At the HSE06 hybrid DFT level, V2Al in I4/mmm shows a bulk modulus K of 166 GPa.
At the PET-OMat-S (machine-learned potential) level, KMoOsO6 in P312 shows a bulk modulus K of 48 GPa.
According to MACE-MPA-0 (machine-learned potential), NiTa2O6 in Cmmm (remark: not the ground state) has a bulk modulus K of 186 GPa.
According to MACE-MPA-0 (machine-learned potential), Fe2Pd8Pt in C2/m has a bulk modulus K of 171 GPa.
According to MACE-MPA-0 (machine-learned potential), PbTe3 in P4/nmm has a bulk modulus K of 38 GPa.
According to GGA-PBEsol, LaPd in Pnma has a bulk modulus K of 77 GPa.
According to PET-OMat-S (machine-learned potential), CoNi2InSb in P3m1 has a bulk modulus K of 125 GPa.
At the HSE06 hybrid DFT level, K2InH5 in P4/mmm shows a bulk modulus K of 17 GPa.
At the SevenNet-l3i5 (machine-learned potential) level, HfTe3Se in Ama2 shows a bulk modulus K of 19 GPa.
At the SevenNet-0 (machine-learned potential) level, BaScGeF in P4/nmm (fixed BaScSiF cell) shows a bulk modulus K of 59 GPa.
At the PET-OMat-S (machine-learned potential) level, Mo2RuTe4 in P-1 shows a bulk modulus K of 40 GPa.
At the PET-OMat-S (machine-learned potential) level, Ba4AgAu2Bi in R-3m shows a bulk modulus K of 24 GPa.